Simulation summary

- Mg3Cd3SeTe5 (P3m1): DFT (PBE) lattice constant a 4.587 Å, lattice constant c 22.46 Å, density 4.574 g/cm³, mean distance to the nearest neighbour 2.792 Å, shortest distance from Cd to its first shell of neighbours 2.691 Å, longest distance from Cd to its first shell of neighbours 2.868 Å
- Bi1 S6 Sb3 (R3m): PET-OMat-S+D3(BJ) (machine-learned potential) shear modulus (Hill average) 19.67 GPa, Young's modulus (Hill average) 49.95 GPa, elastic constant C11 80.26 GPa, elastic constant C12 27.33 GPa, elastic constant C13 22.45 GPa, elastic constant C33 40.55 GPa
- MgCdSn2O6 (R3), +5.4% shear strain between [11-20] and [0001]: DFT (PBEsol) theoretical smallest direct gap 1.623 eV
- Ba2 O6 Pb1 Sn1 (P4/mmm), pressure: 2.5 GPa: DFT (PBEsol) volume 14.7 Å³ per atom
- CoNi3 (R-3m): PET-OMat-S (machine-learned potential) shear modulus (Hill average) 97.13 GPa, Young's modulus (Hill average) 250.4 GPa, elastic constant C11 357.7 GPa, elastic constant C12 133.5 GPa, elastic constant C13 103.9 GPa, elastic constant C33 379.6 GPa
- Al2AsSb (R3m): PET-OMat-S+D3(BJ) (machine-learned potential) energy of formation -0.20 eV per atom
- Re1 S1 Se1 (P-1), ε_biax = +2% in the (001) plane: PET-OMat-S+D3(BJ) (machine-learned potential) energy relative to the unstrained cell 12.54 meV/atom, mean in-plane stress, positive in tension 5.163 GPa
- Pd2CoPtGe4 (Pm): DFT (PBEsol) density of states within about 0.2 eV of the Fermi level 0.320 states/eV per atom
- K2CaC2O6 (R-3m): PBE+D3 (remark: doubtful) hole mass (harmonic mean over directions) 2.325 m_e
- Co6 Fe1 Mn1 (P4/mmm), -2.4% strain applied along the [110] axis: DFT-LDA lattice constant a 3.351 Å, lattice constant c 6.863 Å, density 10.01 g/cm³, mean distance to the nearest neighbour 2.340 Å, shortest distance from Fe to its first shell of neighbours 2.340 Å, longest distance from Fe to its first shell of neighbours 2.413 Å
- Al1 Ga4 N6 Sc1 (P3m1): DFT-LDA theoretical smallest direct gap 2.154 eV
- Ba3 O9 Ti2 Zr1 (P4mm): DFT (PBE) hole mass (harmonic mean over directions) 1.211 m_e
- Ge1 N4 Si2 (P2_1/m), -0.8% strain applied along the [010] axis: GFN1-xTB (tight binding) energy relative to the unstrained cell 0.717 meV/atom, uniaxial stress, positive in tension -2.436 GPa
- Mo1 Se8 V3 (C2/m), ε_biax = -1.6% in the (001) plane: DFT-LDA density of states within about 0.4 eV of the Fermi level 0.725 states/eV per atom, spin polarisation near the Fermi level 3.08 %, largest spin moment on one atom 0.811 μB
- B2 RuAl (Pm-3m), -4.5% uniaxial strain along [001]: DFT (PBE) lowest optical phonon at the zone centre (negative if imaginary) 308.7 cm⁻¹
- Ba1 O6 Pb1 Ti2 (Amm2), ε_biax = +0.75% in the (001) plane: DFT (PBEsol) energy relative to the unstrained cell 1.316 meV/atom, mean in-plane stress, positive in tension 2.478 GPa
- S2 Se1 Zn3 (P3m1), +4.5% (0001) biaxial strain, out-of-plane dimension fixed: DFT (PBEsol) hole mass (harmonic mean over directions) 0.351 m_e, energy relative to the unstrained cell 38.74 meV/atom, mean in-plane stress, positive in tension 6.515 GPa
- C2 Nb1 V1 (P4/mmm): DFT (PBE) lowest optical phonon at the zone centre (negative if imaginary) 217.3 cm⁻¹
- zinc silicon nitride (R3m): DFT (PBE) lattice constant a 3.089 Å, lattice constant c 15.67 Å, density 4.673 g/cm³, mean distance to the nearest neighbour 1.793 Å
- Si8 Ta3 Ti1 (C222): DFT-LDA density of states within about 0.4 eV of the Fermi level 0.311 states/eV per atom
- Cu1 Ti1 (Pmma): DFT (PBE) lowest optical phonon at the zone centre (negative if imaginary) 99.53 cm⁻¹
- Ge2 Ru2 Th1 (I4/mmm), +1.6% [110] uniaxial strain, lateral dimensions fixed: r2SCAN meta-GGA lowest optical phonon at the zone centre (negative if imaginary) 84.25 cm⁻¹
- magnesium zirconate (Cm): DFT (PBE) volume 12.3 Å³ per atom
- Bi1 Mn1 Pt1 (P4_2/mmc): rev-vdW-DF2 theoretical band gap 0.00 eV
- Ta2WC3 (P-3m1): MS2 (remark: doubtful: it includes the strain energy of another functional's geometry) energy of formation -0.26 eV per atom
- YFe2CoH6 (Amm2), on the lattice of YV2CoH6: DFT-LDA mean distance to the nearest neighbour 1.693 Å, mean distance from the Fe site to its first shell of neighbours 1.829 Å
- As2 Co1 Mn1 Na2 (P-4m2), ε_biax = +1.6% in the (110) plane: DFT (PBE) (remark: doubtful) theoretical band gap 0.00 eV
- Co1 Sb2 Sn1 (R3m): DFT (PBEsol) density of states within about 0.2 eV of the Fermi level 0.846 states/eV per atom, mean Fermi velocity 4.035 10⁵ m/s
- Al1 B1 P2 (Pmn2_1): rSCAN (remark: doubtful: it includes the strain energy of another functional's geometry) energy relative to the P3m1 order -70.56 meV/atom
- Al1 Cu3 In5 (P3m1): MACE-MPA-0 (machine-learned potential) bulk modulus 57 GPa
- CdInAlO4 (R3m): SevenNet-l3i5 (machine-learned potential) volume 12.7 Å³ per atom
- hexagonal rubidium antimonide (P6_3/mmc), ε_biax = +2.4% in the (0001) plane: CHGNet 0.3.0 (machine-learned potential) energy relative to the unstrained cell 4.314 meV/atom, mean in-plane stress, positive in tension 0.490 GPa